Task: estimate the DFT (PBEsol) result for the (110) facet of intermetallic VMnFeAl in F-43m, no. 216 (slab thickness = 6.0 Å) (remark: doubtful).
Answer: DOS near EF (about ±0.2 eV) 0.959 states/eV per atom, spin polarisation of the electronic states near the Fermi level -29.99 % and maximum spin magnetic moment on a single atom 2.596 Bohr magnetons

Task: estimate the HSE06 hybrid DFT result for Cl_S in WC-type hafnium monosulfide (1-in-18 replacement).
Answer: DOS near EF (about ±0.4 eV) 0.214 states/eV per atom

Q: What does r2SCAN meta-GGA give for Nb_Re in lithium rhenium oxide Li2ReO3 in R-3c, no. 167 (1-in-8 replacement) (remark: doubtful)?
A: The energy of substitution is -4.3 eV.

Q: What does DFT (PBEsol) give for Ti2Cr2CN3 in R-3m, no. 166?
A: The average volume per atom is 9 Å³ per atom.

Q: What does r2SCAN meta-GGA give for the (110) facet of Al2GeS in I-42d, no. 122 (slab thickness = 5.9 Å)?
A: The average distance from each atom to its closest neighbor is 2.365 Å, the extent of the slab's atomic coordinates along the surface normal is 4.885 Å and the shortest nearest-neighbor distance is 2.300 Å.

Q: What does r2SCAN meta-GGA give for InGaTe3 in C2?
A: The average volume per atom is 35 Å³ per atom.

Task: estimate the DFT (PBEsol) result for the (100) facet of intermetallic SrAu2Zn2 in I4/mmm, no. 139 (slab thickness = 8.4 Å).
Answer: surface energy per unit area 0.9 J/m2

Q: What does vdW-DF-cx give for Sn substituting for Si in LaScRhSi2 in I-4m2 (1 in 10)?
A: The DOS near EF (about ±0.4 eV) is 0.435 states/eV per atom.

Q: What does PET-OMat-S (machine-learned potential) give for V_Ca^{0} in CaP2N4 in Cc, no. 9 (28-atom supercell, elemental reference states)?
A: The defect formation enthalpy ΔHf is 6.8 eV.

Task: estimate the r²SCAN+SOC result for the (11-20) facet of radium cadmium phosphide RaCd2P2 in P-3m1, no. 164 (slab thickness = 6.6 Å).
Answer: ionisation energy 3.8 eV

Task: estimate the r2SCAN meta-GGA result for Nb_Cr in Cr2Ag2SbS6 in C2/m, no. 12 (1-in-6 replacement).
Answer: a 6.403 Å, b 10.90 Å, unit-cell parameter c 7.567 Å, ⟨d⟩ from the doped site to its 6 NNs 2.487 Å and lattice volume change on a per-atom basis 2.105 %

Q: What does r2SCAN meta-GGA give for As_P in Sr4PSe2 in Cmcm, no. 63 (1-in-6 replacement)?
A: The a is 4.355 Å, the b is 14.38 Å, the unit-cell parameter c is 14.70 Å, the ⟨d⟩ from the doped site to its 6 NNs is 3.226 Å and the lattice volume change on a per-atom basis is 0.384 %.

Q: What does HISS give for a neutral Sn vacancy in Hf6RhSn2 in P-62m (27-atom cell)?
A: The DOS near EF (about ±0.4 eV) is 0.575 states/eV per atom.

Q: What does DFT (PBEsol) give for the (010) surface of BaO6Cl2 in Fdd2 (6.7 Å film)?
A: The calculated band gap Eg is 5.3 eV.

Q: What does rev-vdW-DF2 give for Ti2Pd2Au2InAl in P-4m2, no. 115?
A: The DOS near EF (about ±0.4 eV) is 0.617 states/eV per atom.

Task: estimate the MACE-MPA-0 (machine-learned potential) result for Sn substituting for Rh in VRh3 in Pm-3m (1 in 24).
Answer: energy of substitution 0.3 eV